V solute at the Σ7(21-30)[0001] STGB in hcp Ru (solute swapped for a Ru atom 2.3 Å from the plane of the boundary, one per 0.61 nm² of boundary area) was studied in DFT-r2SCAN (remark: this method missed its lab check), where its segregation energy from a substitutional site in bulk Ru (negative if bound) equals -0.16 eV.